Computed values

## Al2SnS4 (011) surface (Cccm), top layer 2 S, then Al, from the bulk band edges
r²SCAN results
ionization energy: 6.4 eV